First-principles data

| Compound | Space group | System | Method | Remark | Result |
|---|---|---|---|---|---|
| Pca21-phase HfO2 doped with 6.25% Al and 6.25% Gd (cation-site basis) and containing 3.12% compensating O vacancies (O-site basis) | - | relaxed lattice parameters and positions (zero stress), one Hf28Al2Gd2O62 SQS, no configurational averaging | r2SCAN | not checked against measurements; the polar phase is strongly distorted; the cell is held, and may deform if free | average ion-clamped dielectric constant ε∞ 4.55 |
| gas-phase dissociation Ta(CH2SiMe3)Cl4 → TaCl4 + CH2SiMe3 | - | - | ωB97M-V//ωB97X-D3(BJ) | not checked against measurements | 0 K bond dissociation energy 2.55 eV |
| reactant complex of the gas-phase ligand exchange Zr(N(CH3)2)4 + SiH2Cl2 → Zr(N(CH3)2)3Cl + SiH2ClN(CH3)2 | - | in the singlet electronic state | PBE0-D3(BJ)//ωB97X-D3(BJ) | not checked against measurements | relative enthalpy ΔH at 298 K (isolated reactants taken as zero) -47.2 kJ/mol |
| gaseous In(PH3) | - | name: (phosphine)indium | binary-encounter-Bethe (BEB) theory on G0W0 levels//ωB97X-D3(BJ) | not checked against measurements | electron-impact ionization rate constant (Maxwellian EEDF, Te = 2 eV) 3.5e-15 m³/s; electron-impact ionization rate constant (Maxwellian EEDF, Te = 3 eV) 1.2e-14 m³/s; electron-impact ionization rate constant (Maxwellian EEDF, Te = 5 eV) 3.9e-14 m³/s; electron-impact ionization rate constant (Maxwellian EEDF, Te = 10 eV) 1.2e-13 m³/s |
| antiferrodistortive strontium titanium trioxide | - | Ru replacing Ti, charge +2, spin 1, about C1 symmetry, nucleus: Ti with 6 O at 1.88 to 2.01 Å, 3.93 Å from the atom with the most spin | PBEsol on HSE06 geometries | hardly checked against measurements for such a metal; some of the distortion may be the host's own | ⁴⁷Ti isotropic hyperfine coupling constant 0.72 MHz; dipolar hyperfine constant T for ⁴⁷Ti (A∥ = a_iso + 2T) -0.05 MHz |
| aluminium nitride | - | vacancy–Si defect pair (Va_{Al}–Si_{Al}), charge 0, spin 1, about C1 symmetry, nucleus: Al with 4 N at 1.87 to 1.89 Å, 3.79 Å from the atom with the most spin, mean of 2 alike | PBEsol on HSE06 geometries | - | e²qQ/h of ²⁷Al 2.97 MHz; spin-up minus spin-down electron count in the atom's Voronoi cell 0.001 electrons |
| conversion of surface-bound CH3CH2I to surface-bound C2H5 and one I adatom on Mo(110) with acac preadsorbed at an areal density of 2.3 nm⁻² | - | 1.75 nm² cell, acac: acetylacetonate | r2SCAN+rVV10//rev-vdW-DF2 | not checked against measurements; the layer rearranges into a higher form than its reference, and a lower one may exist; the layer has a lower arrangement that the search missed | energy change of the surface reaction, each species adsorbed on its own -2.40 eV |
| corundum (aluminum(III) oxide) | - | Re replacing Al, charge +2, spin 1, about C1 symmetry, nucleus: O with 1 Re at 1.90 Å and 3 Al at 1.90 to 2.11 Å, 1.9 Å from the atom with the most spin | r2SCAN on HSE06 geometries | - | spin-up minus spin-down electron count in the atom's Voronoi cell 0.094 electrons |
| GaN (P63mc) at a doping level of 1.2×10²¹ cm⁻³ (2.78% substitution of N by F) | - | dopants neutral and periodically arranged, cell fixed at undoped r2SCAN, Wyckoff site symmetry m, no SOC | HSE06 on r2SCAN geometries | not checked against measurements; another form is close in energy, and other methods may prefer it; one dopant per cell can't show mixed charge states | host-band free-carrier count per dopant 0.00 |
| amorphous mixed oxide of indium, gallium and zinc in the atomic proportions 1:1:2 | - | Zn atom (with a share of the trapped electrons; neighbours O at 1.96, 2.01 and 2.10 Å; nearest metal In at 2.75 Å; 1.94 Å from the defect) at an O vacancy with one H 4.3 Å away (charge -1; as H on metal; the missing O was bonded to 2 In and 2 Zn; the metals nearest to the vacant site are In at 1.7 Å, Zn at 1.9 Å, Zn at 2.0 Å, Zn at 2.6 Å and Zn at 3.3 Å) | r2SCAN | not checked against measurements; a learned potential made the glass; it may ionize in a larger cell; metals trap two of the electrons, and in HSE06 such forms are almost never as stable as charge +1; includes a lasting rearrangement of the glass; without the cell's charged background, about 0.2 eV higher per unit of positive charge; with the core hole its sign may differ | initial-state zinc 1s core-electron binding energy minus its mean value in the film without defects 0.66 eV; Zn 1s BE shift (initial state only, same atom, defective minus pristine) 0.50 eV |
| monoclinic HfO2 | P21/c | Y on Hf's site next to a vacancy of O, charge -1, on the O site with 3 Hf at 2.04 to 2.14 Å, atom: Y with 6 O at 2.16 to 2.40 Å, part of the defect | r2SCAN ΔSCF | such values missed their lab check, which had only other elements | Y 3d core-level shift with respect to Y_Hf in the -1 charge state -0.26 eV; initial-state contribution to the Y 3d core-level shift relative to substitutional Y on the Hf site in charge state -1 0.21 eV; final-state screening term in ΔEB(Y 3d) relative to Y_Hf(q = -1) -0.47 eV |
| amorphous indium gallium zinc oxide (In:Ga:Zn = 1:3:2 in atomic ratio) with interstitial hydrogen | - | - | r2SCAN + transition-state theory | a learned potential made the glass; the activation energy is too high, to judge by measurements | sample-to-sample σ of the diffusion activation energy Ea(D), charge +1, temperature range 100–400 °C 0.16 eV |
| H interstitial near the amorphous ZrO2/amorphous Al2O3 interface | - | distance to interface 2 = 1.6 Å, in a-ZrO2, CN(O) = 1 at q = +1, CN(Zr) = 2 at q = -1 | HSE06 | one site in one model; a metastable level; the H stays a proton, with its electrons on the stack's own atoms; its depth differs with its charge; this method missed its lab check; includes rebonding | Franck–Condon (vertical) transition level from charge -1 to 0, above Ev of a-ZrO2 0.29 eV; E_rel (q: -1 → 0, after the vertical transition) 1.97 eV; ΔQ between the relaxed geometries of charge states 0 and -1 8.7 amu^½ Å |
| amorphous mixed oxide of indium, gallium and zinc in the atomic proportions 2:3:1 | - | O atom (bonded to 1 In, 2 Ga and 1 Zn; 2.75 Å from the defect) at an O vacancy holding one H (charge -1; as H on metal; the missing O was bonded to 2 In, 1 Ga and 1 Zn; nearest metals In at 2.1 Å, Zn at 2.1 Å, Ga at 2.3 Å, In at 2.9 Å and Ga at 3.4 Å) | r2SCAN | such values missed their lab check; a learned potential made the glass; it may ionize in a larger cell; metals trap two of the electrons, and in HSE06 such forms are almost never as stable as charge +1 | C_Q (e²qQ/h) of ¹⁷O 1.45 MHz; asymmetry parameter η of the electric field gradient tensor 0.17 |
| amorphous mixed oxide of indium, gallium and zinc in the atomic proportions 4:1:1 | - | O atom (bonded to 2 In and 1 Zn; to 2 In and 1 Ga without the defect; 1.54 Å from the defect) at an O vacancy (charge +2; the missing O was bonded to 2 In and 1 Zn; nearest metals Zn at 1.9 Å, In at 1.9 Å, In at 2.3 Å, In at 3.1 Å and In at 3.2 Å) | r2SCAN | such values missed their lab check; a learned potential made the glass; the sign means little, as η is near 1 | C_Q (e²qQ/h) of ¹⁷O 5.10 MHz; asymmetry parameter η of the electric field gradient tensor 0.97 |
| *HfH(NH2)Cl2 → *HfH(NH2)Cl + *Cl on the Hf/N-terminated HfN(100) facet | - | - | harmonic transition-state theory on r2SCAN+rVV10//rev-vdW-DF2 | the same calculation in rev-vdW-DF2 missed its lab check on barriers | log10 of the forward rate constant in s⁻¹ at 200 °C 3.2; log10 of the forward rate constant in s⁻¹ at 300 °C 4.9; log10 of the forward rate constant in s⁻¹ at 400 °C 6.1; 300 °C reverse rate constant per site at unit coverages, log10(k/s⁻¹) 9.8 |
| monoclinic zirconium(IV) oxide | - | Ge–Ge defect pair (Ge_{Zr}–Ge_{Zr}), charge +1, spin 1/2, about Ci symmetry, nucleus: Zr with 7 O at 2.01 to 2.31 Å, 2.26 Å from the atom with the most spin, mean of 2 alike | HSE06 | the isotropic part lacks core polarization | axial hyperfine parameter b of ⁹¹Zr (defined by A∥ = a + 2b) -0.93 MHz |
| TaC | Fm-3m | Sb migration by the vacancy mechanism, on Ta's site, paired with a vacancy of Ta, rich limits set by the pure elements or spontaneous vacancies, ignoring other compounds | r2SCAN | this method missed its lab check; diffusion in real samples may be far faster | Ta-rich activation energy for diffusion via equilibrium vacancies 7.67 eV; C-rich activation energy for diffusion via equilibrium vacancies 7.04 eV |
| the reaction Ni(EtCp)* + H* → Ni* + EtCpH* on Ni/Si-terminated NiSi(010) (axes b < a < c) | - | EtCpH: 1-ethylcyclopentadiene | harmonic transition-state theory on optB88-vdW//rev-vdW-DF2 | the same calculation in rev-vdW-DF2 missed its lab check on barriers; the surface itself rearranges; only an estimate, as no saddle converged | log10 of the forward rate constant in s⁻¹ at 200 °C, per site at unit coverages -6.6; log10 of the forward rate constant in s⁻¹ at 300 °C, per site at unit coverages -3.0; log10 of the forward rate constant in s⁻¹ at 400 °C, per site at unit coverages -0.5; 300 °C reverse rate constant per site at unit coverages, log10(k/s⁻¹) -4.8 |
| Zr(N(CH3)2)4 + HCOOH → Zr(N(CH3)2)3(HCOO) + HN(CH3)2 (gas phase) | - | - | ωB97X-D3(BJ) | - | ΔrS(298 K, 1 bar) -2.4 J/(mol K); ΔZPE of reaction 6.0 kJ/mol |
| fluorinated (111)-oriented slab of bixbyite In2O3 with 3.4 × 10¹⁴ fluorine atoms per cm² | - | ligand transfer F* + Si(CH3)3(NMe2) → NMe2* + SiF(CH3)3, which hands NMe2 to a top In atom (originally bonded to 3 O and 3 F), lateral cell area of 1.78 nm² | rev-vdW-DF2//r2SCAN+rVV10 | not checked against measurements; the reagent may bind far more strongly at the surface's O | E_ads before reaction (negative = bound) -0.82 eV |
| reaction SiH3Cl* → SiH3* + Cl* on Ni-terminated δ-Ni2Si(100) (axes b < a < c) precovered with 2.9 PF3 per nm² | - | simulation cell of 1.05 nm² in the surface plane | rev-vdW-DF2 | not checked against measurements; an adsorbed state may be short-lived; it may split as it lands; the layer rearranges into a higher form than its reference, and a lower one may exist | energy change of the surface reaction, each species adsorbed on its own -0.42 eV |
| amorphous In-Ga oxide (In:Ga = 1:2) | - | O atom (neighbours Ga at 1.78 Å (which has 4 O), Ga at 1.79 Å (4 O); 3.12 Å from the defect) at an O vacancy (charge +2; the missing O was bonded to 2 In and 1 Ga; nearest metals In at 2.2 Å, In at 2.3 Å, Ga at 2.8 Å, Ga at 3.3 Å and Ga at 3.5 Å) | LAK on r2SCAN geometries | such values missed their lab check; a learned potential made the glass; includes a lasting rearrangement of the glass | C_Q (e²qQ/h) of ¹⁷O -5.45 MHz; asymmetry parameter η of the electric field gradient tensor 0.69 |
| amorphous HfSiO4 | - | reaction Hf-O + CH3OH → Hf-OCH3 + H-O of one molecule with one Hf-O bond, at one 2.02 Å bond picked as typical, with the attacked Hf bonded to 6 O, and the leaving O to 3 Hf at angles of 113° and 147° to the bond | r2SCAN+rVV10 | this method missed its lab check on reaction energies; a learned potential made the glass; other bonds change too; the search is unsure in glasses with a metal; the attacked bond doesn't fully break | ΔrG at 25 °C and gas partial pressures of 1 bar each 1.15 eV; ΔrG at 400 °C and gas partial pressures of 1 bar each 1.93 eV; ΔrG at 900 °C and gas partial pressures of 1 bar each 2.94 eV |